rhombohedral TiMoC2 in R-3m, No. 166 was studied in r2SCAN, where its shear modulus G equals 219 GPa and its Young's modulus E equals 531 GPa.

Within r2SCAN, orthorhombic Mg2GaSbN4 in Pmn2_1, No. 31 is found to have a shear modulus G of 75 GPa and a Young's modulus E of 191 GPa.

Within r2SCAN, rhombohedral Ti4GaC2 in R-3m, No. 166 is found to have a shear modulus G of 90 GPa and a Young's modulus E of 225 GPa.

Within r2SCAN, orthorhombic dicalcium silicide in Pnma, No. 62 is found to have a shear modulus G of 24 GPa and a Young's modulus E of 60 GPa.

tetragonal dimanganese boride in I4/mcm, No. 140 was studied in r2SCAN, where its shear modulus G equals 175 GPa and its Young's modulus E equals 414 GPa.

stannite Cu2HgSiTe4 was studied in r2SCAN+rVV10, where its shear modulus G equals 24 GPa and its Young's modulus E equals 63 GPa.

tetragonal Ti4Al3 in I4/mmm, No. 139 was studied in r2SCAN+rVV10, where its shear modulus G equals 69 GPa and its Young's modulus E equals 174 GPa.

Within PBEsol, tetragonal SrIr4B4 in P4_2/n, No. 86 is found to have a shear modulus G of 88 GPa and a Young's modulus E of 234 GPa.

Within r2SCAN, orthorhombic ethanedinitrile in Pbca, No. 61 is found to have a shear modulus G of 3 GPa and a Young's modulus E of 7 GPa.

Ti2FeRu3Rh2B2 in P2/m was studied in r2SCAN, where its shear modulus G equals 129 GPa and its Young's modulus E equals 331 GPa.

Within r2SCAN, rhombohedral Li3Al2 in R-3m, No. 166 is found to have a shear modulus G of 37 GPa and a Young's modulus E of 85 GPa.

tetragonal ThHg2Sn in I4/mmm, No. 139 was studied in r2SCAN, where its shear modulus G equals 21 GPa and its Young's modulus E equals 57 GPa.

trigonal Sr5Bi2Te2S6 in P-3m1, No. 164 was studied in r2SCAN+rVV10, where its shear modulus G equals 25 GPa and its Young's modulus E equals 62 GPa.

Ti2ZnN in P63/mmc was studied in r2SCAN, where its shear modulus G equals 103 GPa and its Young's modulus E equals 253 GPa.

orthorhombic V4Mn3Os in Pmmm, No. 47 was studied in r2SCAN, where its shear modulus G equals 96 GPa and its Young's modulus E equals 227 GPa.

Within r2SCAN, orthorhombic calcium dihydride is found to have a shear modulus G of 35 GPa and a Young's modulus E of 86 GPa.

Within PBEsol, tetragonal ScNi2Si3 in I4/mmm, No. 139 is found to have a shear modulus G of 77 GPa and a Young's modulus E of 197 GPa.

tetragonal Mg2GeSiN4 in I-42m, No. 121 was studied in r2SCAN, where its shear modulus G equals 96 GPa and its Young's modulus E equals 246 GPa.

orthorhombic Hf2TiO6 in Pbcn, No. 60 was studied in r2SCAN, where its shear modulus G equals 74.1 GPa and its Young's modulus E equals 194 GPa.

orthorhombic V13Rh3 in Amm2, No. 38 was studied in r2SCAN, where its shear modulus G equals 82 GPa and its Young's modulus E equals 218 GPa.

Within r2SCAN, CaRh in Pm-3m is found to have a shear modulus G of 32 GPa and a Young's modulus E of 85 GPa.

Within r2SCAN+rVV10, trigonal MgCdSeS in P3m1, No. 156 is found to have a shear modulus G of 17 GPa and a Young's modulus E of 45 GPa.

LiAsTeO6 in P-31c was studied in r2SCAN, where its shear modulus G equals 42 GPa and its Young's modulus E equals 108 GPa.

GeV3O9 in Cc was studied in r2SCAN+U, where its shear modulus G equals 32 GPa and its Young's modulus E equals 80 GPa.

Within r2SCAN+U, rhombohedral CoSnF6 in R-3, No. 148 is found to have a shear modulus G of 26 GPa and a Young's modulus E of 59 GPa.

Within r2SCAN, monoclinic AgZnGaS3 in Cm, No. 8 is found to have a shear modulus G of 26 GPa and a Young's modulus E of 70 GPa.

orthorhombic LiVN2 in Pna2_1, No. 33 was studied in r2SCAN, where its shear modulus G equals 51 GPa and its Young's modulus E equals 128 GPa.

Within r2SCAN, Ti2Mn4Al3 in P-3m1 is found to have a shear modulus G of 67 GPa and a Young's modulus E of 162 GPa.

orthorhombic BYF in I222, No. 23 was studied in r2SCAN, where its shear modulus G equals 33 GPa and its Young's modulus E equals 88 GPa.

Within r2SCAN+rVV10, tetragonal In2BiP in I-42d, No. 122 is found to have a shear modulus G of 24 GPa and a Young's modulus E of 62 GPa.

Within r2SCAN+rVV10, Li2MgH4 in P4122 is found to have a shear modulus G of 26 GPa and a Young's modulus E of 63 GPa.

Zr3GeO8 in I-42m was studied in r2SCAN, where its shear modulus G equals 64 GPa and its Young's modulus E equals 175 GPa.